DFT results

BLYP gives Ag5Ge in C2/m a ΔH_f of 0.10 eV/atom. MS-PBEl predicts that HfNbGe2 in Imm2, No. 44 has a ΔH_f of -0.25 eV/atom. DFT (PBEsol) predicts that CsLaTe2 in P63/mmc, No. 194 has a ΔH_f of -1.46 eV/atom. DFT-LDA predicts that AuAgCl6 in P312, No. 149 has a ΔH_f of -0.41 eV/atom. SCAN gives Ge2S3 in C2/m (remark: doubtful: it includes the strain energy of another functional's geometry) a ΔH_f of -0.24 eV/atom. AM05 predicts that Cu2CrGaO4 in C2/m, No. 12 (remark: doubtful: it includes the strain energy of another functional's geometry) has a ΔH_f of -1.39 eV/atom. r²SCAN+D3(BJ)-ATM gives Zn5In2S8 in I-4m2, No. 119 (remark: doubtful: it includes the strain energy of another functional's geometry) a ΔH_f of -0.94 eV/atom. r2SCAN meta-GGA predicts that Zr3Ti6C2N in C2/m has a ΔH_f of -0.72 eV/atom. r²SCAN+SOC predicts that LaRu2Al2 in I4/mmm has a ΔH_f of -0.51 eV/atom. HSE06 hybrid DFT predicts that KLaSSe in R3m, No. 160 has a ΔH_f of -2.06 eV/atom. r²SCAN+rVV10 predicts that AgSn2 in R-3m, No. 166 has a ΔH_f of 0.11 eV/atom. MS2 predicts that BaSr2CaZn in P4/mmm, No. 123 (remark: doubtful: it includes the strain energy of another functional's geometry) has a ΔH_f of 0.01 eV/atom. DFT (PBEsol) gives Cd3Te2Cl2 in I213, No. 199 a ΔH_f of -0.63 eV/atom. HSE06 hybrid DFT predicts that Ti2NbSb in Ama2 (remark: doubtful: it includes the strain energy of another functional's geometry) has a ΔH_f of -0.42 eV/atom. MACE-MPA-0 (machine-learned potential) predicts that Ti4Al3 in P6/mmm, No. 191 has a ΔH_f of -0.27 eV/atom. DFT-LDA predicts that InGaAl2N4 in Amm2, No. 38 (remark: doubtful: it includes the strain energy of another functional's geometry) has a ΔH_f of -1.23 eV/atom.